{"formula": "Ca4AgZn3", "sg": "Pmm2", "xc": "r²SCAN", "imaginary dielectric function ε2 (interband only) at 3 eV": 3.2, "imaginary dielectric function ε2 (interband only) at 5 eV": 3.1}
{"formula": "Cu2LaSi2", "sg": "I4/mmm, No. 139", "xc": "r²SCAN", "imaginary dielectric function ε2 (interband only) at 3 eV": 13, "imaginary dielectric function ε2 (interband only) at 5 eV": 8.3}
{"formula": "Rb3Pb2CeS6", "sg": "C2/m", "xc": "r2SCAN+rVV10", "imaginary dielectric function ε2 (interband only) at 3 eV": 1.6, "imaginary dielectric function ε2 (interband only) at 5 eV": 8.5}
{"formula": "ZnScLa4", "sg": "P4/mmm, No. 123", "xc": "r²SCAN", "imaginary dielectric function ε2 (interband only) at 3 eV": 9.2, "imaginary dielectric function ε2 (interband only) at 5 eV": 4.0}
{"formula": "PdCu2Se3", "sg": "C2/m, No. 12", "xc": "r²SCAN", "imaginary dielectric function ε2 (interband only) at 3 eV": 4.1, "imaginary dielectric function ε2 (interband only) at 5 eV": 6.0}
{"formula": "CeY3Ru3", "sg": "R3m", "xc": "r²SCAN", "imaginary dielectric function ε2 (interband only) at 0.5 eV": 57, "imaginary dielectric function ε2 (interband only) at 0.75 eV": 32, "imaginary dielectric function ε2 (interband only) at 1 eV": 34, "imaginary dielectric function ε2 (interband only) at 1.25 eV": 31, "imaginary dielectric function ε2 (interband only) at 1.5 eV": 26, "imaginary dielectric function ε2 (interband only) at 2 eV": 24}
{"formula": "Ir9RhNb2", "sg": "P4/mmm, No. 123", "xc": "r²SCAN", "imaginary dielectric function ε2 (interband only) at 3 eV": 28, "imaginary dielectric function ε2 (interband only) at 5 eV": 10}
{"formula": "In3SeS3", "sg": "I-43m, No. 217", "xc": "r²SCAN", "imaginary dielectric function ε2 (interband only) at 0.5 eV": 12, "imaginary dielectric function ε2 (interband only) at 0.75 eV": 4.8, "imaginary dielectric function ε2 (interband only) at 1 eV": 1.4, "imaginary dielectric function ε2 (interband only) at 1.25 eV": 0.71, "imaginary dielectric function ε2 (interband only) at 1.5 eV": 0.55, "imaginary dielectric function ε2 (interband only) at 2 eV": 0.61}
{"formula": "Ta2AgO6", "sg": "P4/mmm, No. 123", "xc": "r²SCAN", "imaginary dielectric function ε2 (interband only) at 3 eV": 0.14, "imaginary dielectric function ε2 (interband only) at 5 eV": 4.8}
{"formula": "Bi3SnSb4", "sg": "Amm2, No. 38", "xc": "r2SCAN+rVV10", "imaginary dielectric function ε2 (interband only) at 0.5 eV": 83, "imaginary dielectric function ε2 (interband only) at 0.75 eV": 33, "imaginary dielectric function ε2 (interband only) at 1 eV": 49, "imaginary dielectric function ε2 (interband only) at 1.25 eV": 56, "imaginary dielectric function ε2 (interband only) at 1.5 eV": 54, "imaginary dielectric function ε2 (interband only) at 2 eV": 40}
{"formula": "Sn5Rh3Y2", "sg": "Cmc21, No. 36", "xc": "r²SCAN", "imaginary dielectric function ε2 (interband only) at 3 eV": 14, "imaginary dielectric function ε2 (interband only) at 5 eV": 11}
{"formula": "Ga6Pt4Y", "sg": "P-6m2, No. 187", "xc": "r²SCAN", "imaginary dielectric function ε2 (interband only) at 0.5 eV": 68, "imaginary dielectric function ε2 (interband only) at 0.75 eV": 64, "imaginary dielectric function ε2 (interband only) at 1 eV": 41, "imaginary dielectric function ε2 (interband only) at 1.25 eV": 33, "imaginary dielectric function ε2 (interband only) at 1.5 eV": 31, "imaginary dielectric function ε2 (interband only) at 2 eV": 19}
{"formula": "AuPd3La2", "sg": "Fmmm, No. 69", "xc": "r²SCAN", "imaginary dielectric function ε2 (interband only) at 3 eV": 13, "imaginary dielectric function ε2 (interband only) at 5 eV": 7.2}
{"formula": "Mg6Sb2N", "sg": "Fm-3m, No. 225", "xc": "r²SCAN", "imaginary dielectric function ε2 (interband only) at 3 eV": 23, "imaginary dielectric function ε2 (interband only) at 5 eV": 6.7}
{"formula": "Ge2SbO6", "sg": "C2/c, No. 15", "xc": "r²SCAN", "imaginary dielectric function ε2 (interband only) at 3 eV": 1.0, "imaginary dielectric function ε2 (interband only) at 5 eV": 1.1}
{"formula": "Ti3B3N", "sg": "Cmcm, No. 63", "xc": "r²SCAN", "imaginary dielectric function ε2 (interband only) at 3 eV": 12, "imaginary dielectric function ε2 (interband only) at 5 eV": 8.9}
{"formula": "GaNi3Mg2", "sg": "R-3m, No. 166", "xc": "r²SCAN", "imaginary dielectric function ε2 (interband only) at 3 eV": 8.8, "imaginary dielectric function ε2 (interband only) at 5 eV": 6.0}
{"formula": "AuPtZr4", "sg": "P4/mcc, No. 124", "xc": "r²SCAN", "imaginary dielectric function ε2 (interband only) at 3 eV": 12, "imaginary dielectric function ε2 (interband only) at 5 eV": 8.3}
{"formula": "Ru5Nb2TaB2", "sg": "P4/mbm, No. 127", "xc": "r²SCAN", "imaginary dielectric function ε2 (interband only) at 3 eV": 32, "imaginary dielectric function ε2 (interband only) at 5 eV": 17}
{"formula": "ordered Hf0.5Ti0.5Pd7", "sg": "P4/mmm, No. 123", "xc": "r²SCAN", "imaginary dielectric function ε2 (interband only) at 3 eV": 17, "imaginary dielectric function ε2 (interband only) at 5 eV": 6.1}
{"formula": "Sn2Au8Si", "sg": "C2/m, No. 12", "xc": "r²SCAN", "imaginary dielectric function ε2 (interband only) at 0.5 eV": 125, "imaginary dielectric function ε2 (interband only) at 0.75 eV": 82, "imaginary dielectric function ε2 (interband only) at 1 eV": 58, "imaginary dielectric function ε2 (interband only) at 1.25 eV": 35, "imaginary dielectric function ε2 (interband only) at 1.5 eV": 26, "imaginary dielectric function ε2 (interband only) at 2 eV": 17}
{"formula": "CuAu6Sn", "sg": "C2/m", "xc": "r²SCAN", "imaginary dielectric function ε2 (interband only) at 0.5 eV": 139, "imaginary dielectric function ε2 (interband only) at 0.75 eV": 80, "imaginary dielectric function ε2 (interband only) at 1 eV": 52, "imaginary dielectric function ε2 (interband only) at 1.25 eV": 30, "imaginary dielectric function ε2 (interband only) at 1.5 eV": 20, "imaginary dielectric function ε2 (interband only) at 2 eV": 11}
{"formula": "GaCuCa", "sg": "Pnma, No. 62", "xc": "r²SCAN", "imaginary dielectric function ε2 (interband only) at 3 eV": 8.1, "imaginary dielectric function ε2 (interband only) at 5 eV": 5.3}
{"formula": "CoFe", "sg": "P4mm, No. 99", "xc": "r²SCAN", "imaginary dielectric function ε2 (interband only) at 3 eV": 18, "imaginary dielectric function ε2 (interband only) at 5 eV": 4.8}
{"formula": "GaZn2AgSe4", "sg": "Pm, No. 6", "xc": "r²SCAN", "imaginary dielectric function ε2 (interband only) at 0.5 eV": 0.89, "imaginary dielectric function ε2 (interband only) at 0.75 eV": 0.71, "imaginary dielectric function ε2 (interband only) at 1 eV": 0.64, "imaginary dielectric function ε2 (interband only) at 1.25 eV": 0.76, "imaginary dielectric function ε2 (interband only) at 1.5 eV": 0.78, "imaginary dielectric function ε2 (interband only) at 2 eV": 0.85}
{"formula": "Mg6Ag10Ga", "sg": "P-31m", "xc": "r²SCAN", "imaginary dielectric function ε2 (interband only) at 3 eV": 4.4, "imaginary dielectric function ε2 (interband only) at 5 eV": 2.8}
{"formula": "SnIn2YSe4", "sg": "P2/m, No. 10", "xc": "r2SCAN+rVV10", "imaginary dielectric function ε2 (interband only) at 0.5 eV": 14, "imaginary dielectric function ε2 (interband only) at 0.75 eV": 13, "imaginary dielectric function ε2 (interband only) at 1 eV": 9.2, "imaginary dielectric function ε2 (interband only) at 1.25 eV": 4.6, "imaginary dielectric function ε2 (interband only) at 1.5 eV": 3.9, "imaginary dielectric function ε2 (interband only) at 2 eV": 7.9}
{"formula": "L11 PtCo", "xc": "r²SCAN", "imaginary dielectric function ε2 (interband only) at 3 eV": 13, "imaginary dielectric function ε2 (interband only) at 5 eV": 6.7}
{"formula": "Mg3Sr", "sg": "Fm-3m, No. 225", "xc": "r²SCAN", "imaginary dielectric function ε2 (interband only) at 0.5 eV": 50, "imaginary dielectric function ε2 (interband only) at 0.75 eV": 42, "imaginary dielectric function ε2 (interband only) at 1 eV": 32, "imaginary dielectric function ε2 (interband only) at 1.25 eV": 25, "imaginary dielectric function ε2 (interband only) at 1.5 eV": 24, "imaginary dielectric function ε2 (interband only) at 2 eV": 20}
{"formula": "AuAgCa4N2", "sg": "Amm2, No. 38", "xc": "r²SCAN", "imaginary dielectric function ε2 (interband only) at 3 eV": 7.1, "imaginary dielectric function ε2 (interband only) at 5 eV": 4.0}
{"formula": "RhSmSi3", "sg": "I4mm, No. 107", "xc": "r²SCAN", "imaginary dielectric function ε2 (interband only) at 3 eV": 18, "imaginary dielectric function ε2 (interband only) at 5 eV": 9.0}
{"formula": "ZnPt2Nb", "sg": "P4/mmm, No. 123", "xc": "r²SCAN", "imaginary dielectric function ε2 (interband only) at 0.5 eV": 24, "imaginary dielectric function ε2 (interband only) at 0.75 eV": 37, "imaginary dielectric function ε2 (interband only) at 1 eV": 37, "imaginary dielectric function ε2 (interband only) at 1.25 eV": 36, "imaginary dielectric function ε2 (interband only) at 1.5 eV": 32, "imaginary dielectric function ε2 (interband only) at 2 eV": 24}